DFT results

formula	case	method	remark	energy of the transition state less that on the clean surface, both relative to the gas [eV]
reaction chd* → cyclo[CH2CHCHCHCHCH]* + H* on Ru(0001) precovered with 1.9 (EtCp) per nm²	1.59 nm² cell, chd: 1,3-cyclohexadiene	rev-vdW-DF2	this method missed its lab check on clean surfaces' barriers; the clean surface's cell may differ in width	0.58